First-principles data

Crystal & System & Method & Remark & O 1s BE (vs. E$_{vac}$ of the adsorbate-free surface, one-point calibration to experiment) [eV] & O 1s relative binding energy (substrate line set to zero) [eV] \\
\hline
amorphous SiO$_2$ with 4.1 OH groups/nm² & surface O atom (bonded to Si, and to S of the adsorbate; 2.3 Å below the adsorbate-free surface's top heavy atom) beside adsorbed atomic S, coverage 0.69 per nm² & PBEsol ΔSCF on r2SCAN+rVV10 geometries & its lab check passed, but had no case like this; one small patch, and a learned potential made the glass; the surface is metastable, as it has a lower form; a bond of the surface opens & 538.45 & 0.28 \\
hydroxylated m-HfO$_2$($\bar{1}$11) with terminal and bridging OH coverages of 2.3 and 2.3 nm⁻² & surface O atom (bonded to Hf, and to Ti of the adsorbate; accepting an H bond from O; level with the adsorbate-free surface's top heavy atom) beside the adsorbed product of the step O-H* + Ti(OiPr)4 → O-Ti(OiPr)3* + iPrOH, coverage 0.76 per nm² & HSE06 ΔSCF on r2SCAN+rVV10 geometries & its lab check passed, but had no case like this; the product may have lower forms & 535.09 & -0.11 \\